DFT results

Calculations on WSn2 (Fddd, #70) (lattice parameters set to CrSn2 values) with PBEsol yield a calculated band gap Eg of 0.0 eV.
With M08-SO, we obtain for Cs2SiH6 (Fm-3m, #225) (uniaxially strained by +1% along [001]) a calculated band gap Eg of 5.0 eV.
With HSE06, we obtain for V2MnIr9 (P4/mmm, #123) (remark: not the ground state) a calculated band gap Eg of 0.0 eV.
Calculations on ordered CrSeCl0.5I0.5 (Pmm2, #25) (+2% (001) biaxial strain) with HSE12s yield a calculated band gap Eg of 1.1 eV.
Calculations on AgIrS2 (P-3m1, #164) with HSE06 yield a calculated band gap Eg of 1.4 eV.
Calculations on ordered Al0.75Ga0.25PS3Se (P1, #1) (-0.5% (001) biaxial strain) with HSE06 yield a calculated band gap Eg of 3.1 eV.
Calculations on zinc telluride (P63/mmc, #194) (atoms initially in the NiAs-type arrangement) with M06-SX yield a calculated band gap Eg of 0.0 eV. Measurements on ZnTe (cubic, F-43m) find a band gap of 2.28 eV (300 K, direct).
Calculations on HgSb2SeSCl2 (Cm) (+2% biaxial strain in the (100) plane) with HSE06 (remark: doubtful: the step to a band edge, which was taken from another method's bands, may not hold here) yield a calculated band gap Eg of 1.8 eV.
With EV93, we obtain for In2Ga2NSb3 (P3m1, #156) a calculated band gap Eg of 0.0 eV.
Calculations on Cs2CoSeSF (Cm, #8) with HSE06 yield a calculated band gap Eg of 2.0 eV.
With HSE06, we obtain for AuPTe (Cm, #8) (uniaxially strained by +1.2% along [010]) a calculated band gap Eg of 0.0 eV.
Calculations on CaCoSb2 (P4/nmm, #129) with rMS-RPBEl yield a calculated band gap Eg of 0.0 eV.
With mTASK, we obtain for Y4Ag3Hg (P4/mmm) a calculated band gap Eg of 0.0 eV.
Calculations on ordered Ba0.5Sr0.5BF5 (Imm2, #44) with r2SCANh yield a calculated band gap Eg of 8.9 eV.
With HSE06, we obtain for LaNi7O12 (Im-3, #204) (under an applied pressure of 6 GPa) a calculated band gap Eg of 0.0 eV.
With HSE06, we obtain for ordered Cd0.4Hg0.6S (R3m, #160) (uniaxially strained by -1.2% along [1-100]) a calculated band gap Eg of 0.9 eV.
Calculations on CrAg2 (I4/mmm, #139) with PBEsol+DMFT yield a calculated band gap Eg of 0.0 eV.
With HSE12s, we obtain for GeSc4Se7 (P-3m1) a calculated band gap Eg of 1.6 eV.
With AM05, we obtain for ScKSnS4 (Imma, #74) a calculated band gap Eg of 0.2 eV.
Calculations on V2Ir3Hg (P4/mmm, #123) with optB88-vdW yield a calculated band gap Eg of 0.0 eV.
With B3PW91, we obtain for Ga8Te5Se3 (Pm) (Pm order with 36% unlike pairs) a calculated band gap Eg of 1.5 eV.
Calculations on Sr4AuZn3 (Pmm2, #25) (-3% biaxial strain in (001), no Poisson relaxation) with HISS+SOC yield a calculated band gap Eg of 0.0 eV.
With v2-sregTM, we obtain for UIr2Ge2 (I4/mmm, #139) (+3% (001) biaxial strain) (remark: not the ground state) a calculated band gap Eg of 0.0 eV.
Calculations on C6H16Al2Cl4N2 (P-1) (+0.5% uniaxial strain along [010]) with HISS yield a calculated band gap Eg of 7.7 eV.